- YCsO2 [#194]: HSE calculated energy gap 2.36 eV
- TaHf7 [#139]: HSE calculated energy gap 0.00 eV